Simulation summary

| formula | symmetry | case | functional | remark | result |
|---|---|---|---|---|---|
| amorphous In-Ga-Zn oxide (In:Ga:Zn = 4:1:1) | - | O atom (bonded to 4 In; 2.68 Å from the defect) at an O vacancy holding two H (charge 0; as two H on metals; the missing O was bonded to 3 In; nearest metals In at 2.1 Å, In at 2.2 Å, In at 2.2 Å, In at 3.0 Å and In at 3.4 Å) | r2SCAN | not checked against measurements; a learned potential made the glass; with the core hole its sign may differ | initial-state O 1s core-level shift (CLS) from the mean O binding energy in the defect-free film 0.13 eV; initial-state ΔBE(O 1s) vs. the same atom without the defect 0.08 eV |
| gas-phase ligand exchange between SiCl2(CH3)2 and Al(CH3)3 to form SiCl(CH3)3 and Al(CH3)2Cl | - | - | ωB97X-D3(BJ) | - | entropy of activation at 298 K with respect to the free reactants (singlet channel, 1 bar standard state) -196.3 J/(mol K); ΔE_ZPE (singlet TS minus separated reactants) 10.5 kJ mol⁻¹ |
| 3C-GaP | - | Cd_Ga–Cd_Ga pair, charge -1, spin 1/2, about C2v symmetry, nucleus: P with 4 Ga at 2.35 to 2.36 Å, 6.61 Å from the atom with the most spin, mean of 4 alike | HSE06 | the isotropic part lacks core polarization | A_iso(³¹P) 6.95 MHz; ³¹P dipolar HFC A_dip (A∥ = A_iso + 2A_dip) 5.27 MHz |
| TaCp adsorbed on Si-terminated TaSi2(10-12) precovered with 11.8 Si per nm² | - | surface cell area 1.53 nm² | rev-vdW-DF2 | - | net Bader charge of the adsorbate 0.84 e; change in work function due to adsorption -0.42 eV; highest-frequency harmonic mode of the adsorbate 3152 cm⁻¹ |
| wurtzite GaN | P63mc, no. 186 | F_i–B_Ga pair, charge -1, C3v symmetry, local vibrational mode: the 4th highest of 7, mostly of atoms other than the defect's F and B | r2SCAN | may lie within the host's longitudinal optical band | harmonic frequency 769 cm⁻¹; harmonic wavenumber after ¹⁴N → ¹⁵N isotope substitution at an N site 2.16 Å from the defect F atom 761 cm⁻¹ |
| polar Pca2_1 HfO2(001) slab between the Ti faces of two TiN(111) electrodes shorted together | - | 8 cation planes thick, rock-salt TiN strained to fit the film, abrupt single-domain model, polarization counted from cubic fluorite, with 1/2 O added and 1/2 H added for each outermost cation at its top interface, polarized toward the top interface, at the interface that the polarization points toward | r2SCAN+rVV10 | not checked against measurements | vertical distance between the outermost film cations and the electrode's surface plane 2.70 Å; buckling of the first electrode layer 0.24 Å; Bader charge per unit area of the electrode half nearer the interface 7.63 e/nm²; Bader atomic charge averaged over the film's outermost H atoms -0.69 e; Bader atomic charge averaged over the film's outermost O atoms -1.33 e; maximum height of the film's H atoms above its outermost cation plane 1.76 Å |
| amorphous oxide of In and Zn in the atomic ratio 1:2 | - | O atom (bonded to 2 In and 2 Zn; 2.83 Å from the defect) at an O vacancy holding one H (charge -1; as H on metal; the missing O was bonded to 4 Zn; nearest metals Zn at 1.6 Å, Zn at 1.6 Å, Zn at 1.8 Å, Zn at 2.1 Å and Zn at 3.3 Å) | r2SCAN | not checked against measurements; a learned potential made the glass; it may ionize in a larger cell; metals trap two of the electrons, and in HSE06 such forms are almost never as stable as charge +1; without the cell's charged background, about 0.2 eV higher per unit of positive charge; with the core hole its sign may differ | initial-state O 1s core-level shift (CLS) from the mean O binding energy in the defect-free film 0.01 eV; initial-state ΔBE(O 1s) vs. the same atom without the defect -0.04 eV |
| HCl on Ru/Si-terminated CsCl-type RuSi(110) precovered with 8.2 Cl atoms per square nanometre | - | surface cell area 0.97 nm² | optB88-vdW//rev-vdW-DF2 | the same calculation in rev-vdW-DF2 missed its lab check on clean surfaces; the surface itself rearranges; the layer has a lower arrangement that the search missed; the search may have missed a lower arrangement of the layer | ΔE_ads (negative for stable adsorption) -0.31 eV |
| splitting of chemisorbed CH3I into adsorbed CH3 and an iodine adatom on Al-terminated Ni2Al3(10-11) | - | - | RPBE//rev-vdW-DF2 | - | barrier height from the adsorbed reactant to the transition state 0.42 eV; TS energy vs. gas-phase reactant 0.21 eV |
| gaseous GaC9H23N2O, the monomer of Ga2(C7H17N2O)2(Me)4 (C7H17N2O has SMILES CN(C)CC([O-])CN(C)C) | - | from the crystal with space group P-1, 1 formula unit per primitive cell, hypothetical packing copied from the In analogue, an ordered model of a disordered crystal | rev-vdW-DF2 | - | minimum harmonic wave number 19 cm⁻¹ |
| amorphous In-Ga-Zn oxide (In:Ga:Zn = 3:2:1) | - | O atom (bonded to 4 In; 2.83 Å from the defect) at an O vacancy holding one H (charge +1; as H on metal; the missing O was bonded to 3 In; nearest metals In at 2.0 Å, In at 2.5 Å, In at 3.2 Å, In at 3.3 Å and Ga at 3.5 Å) | r2SCAN | not checked against measurements; a learned potential made the glass; without the cell's charged background, about 0.2 eV higher per unit of positive charge; with the core hole its sign may differ | initial-state O 1s core-level shift (CLS) from the mean O binding energy in the defect-free film 0.29 eV; initial-state ΔBE(O 1s) vs. the same atom without the defect 0.01 eV |
| gas-phase abstraction Ru(cod)(CO)3 + H → Ru(cyclo[CH2CH2CHCHCH2CHCHCH])(CO)3 + H2 | - | cod: 1,5-cyclooctadiene | ωB97M-V//ωB97X-D3(BJ) | - | κ_Eckart (highest TS, 100 °C) 2.7; κ_Eckart (highest TS, 200 °C) 1.9; κ_Eckart (highest TS, 300 °C) 1.6; κ_Eckart (highest TS, 400 °C) 1.4 |
| zircon-type ZrSiO4 | - | point defect C_O | r2SCAN | the spin is unsure | number of unpaired electrons in the -2 charge state 0.0 |
| the aqueous cleavage of the Si-O bond of Si(OH)3-OSn(OH)3 (a cluster model of a silicate of Sn) by water (helped by H3PO4) | - | 3 further explicit waters, etchant at 1 mol/L, associative path | LC-ωPBE-D3(BJ)/SMD//B3LYP-D4 | this method missed its lab check; in ωB97M-V/SMD it lies below a neighboring minimum, so is no barrier from that side; includes the metal's uptake of water; the metal may hold too few waters; forms with a further bridge, which can be much lower, were left out | Gibbs free energy of TS3 (H transfer) relative to the separated reactants at 25 °C -1.0 kJ mol⁻¹ |
| polar orthorhombic (Pca21) Hf0.5Zr0.5O2 with Ca on 6.25% of the cation sites and compensating vacancies on 3.12% of the O sites | - | (001) film at +2% biaxial strain, one quasi-random Hf15Zr15Ca2O62 cell, lowest unconstrained path found for polarization reversal in 32 formula units | PBEsol | not checked against measurements; its saddle is one of uniform reversal | ΔEsw (switching barrier) 30.7 meV per formula unit |
| vacuum-separated Hf0.5Zr0.5O2 (001) slab containing 4 cation planes and constructed from the non-centrosymmetric orthorhombic structure (space group Pca2_1) | - | polarization along the c axis, alternating Hf/Zr layers, coverage of 2 H2O per 26 Å² on each surface | r2SCAN+rVV10 | not checked against measurements; it may have no barrier to the lower form; only metastable | interlayer relaxation between cation layers 1 and 2 relative to the bulk (numbered from the positive polar surface) 2.3 %; interlayer relaxation between cation layers 2 and 3 relative to the bulk (numbered from the positive polar surface) 0.3 %; interlayer relaxation between cation layers 3 and 4 relative to the bulk (numbered from the positive polar surface) 6.4 % |